Calculated properties

Within r2SCAN meta-GGA, Sr2Pb4TeSe5 (C2/m, monoclinic) is found to have a CBM effective mass of 0.23 mₑ.

Within BEEF-vdW, TlO3Cl (R3m, rhombohedral) (remark: doubtful: it relaxed to a cell whose proportions differ from the given one's by over 8%) is found to have a CBM effective mass of 1.01 mₑ.

Within MS1, LaLuTa2N4O2 (Fmm2, orthorhombic) is found to have a CBM effective mass of 0.45 mₑ.

ordered Mg0.75Hg0.25Se (Cm, monoclinic) was studied in r2SCAN meta-GGA, where its CBM effective mass equals 0.15 mₑ.

In2Ga2S3Se (Cm, monoclinic) was studied in r2SCAN+D3(BJ), where its CBM effective mass equals 0.19 mₑ.

Within r2SCAN+rVV10, a sheet of CaSb2O4 (C2/m) (2 layers) is found to have a CBM effective mass of 0.70 mₑ.

A two-dimensional structure of silver tricyanomethanide (Ima2, orthorhombic) (1 monolayer) was studied in r2SCAN+D3(BJ) (remark: doubtful), where its CBM effective mass equals 2.88 mₑ.

ordered K0.2Na0.8I (Immm, orthorhombic) was studied in r2SCAN meta-GGA, where its CBM effective mass equals 0.30 mₑ.

BaSr2TaN3 (Amm2) was studied in SG4, where its CBM effective mass equals 0.72 mₑ.

Within r2SCAN meta-GGA, Tl5F3Br2 (C2/m, monoclinic) is found to have a CBM effective mass of 0.51 mₑ.

Within GGA-PBEsol, Sr2PbSnO6 (P21/c) is found to have a CBM effective mass of 0.55 mₑ.

Within HSE06 hybrid DFT, orthorhombic silver gallium diselenide is found to have a CBM effective mass of 0.12 mₑ.